Computed values

bare Cu(111), surface Cu atom (bonded to 9 Cu, and to Co of the adsorbate; level with the adsorbate-free surface's top heavy atom) beside intact adsorbed CoCp(CO)2, coverage 1.14 per nm² by r²SCAN ΔSCF on r²SCAN+rVV10 geometries (remark: its lab check passed, but had no case like this) → core-level Cu 2p3/2 binding energy (from the Fermi level, calibrated to one measured line) 932.61 eV, core-level Cu 2p3/2 binding-energy shift (relative to the substrate's own line) -0.19 eV, initial-state part of the Cu 2p3/2 shift (relative to the substrate's own line) -0.31 eV, final-state (screening) part of the Cu 2p3/2 shift (relative to the substrate's own line) 0.12 eV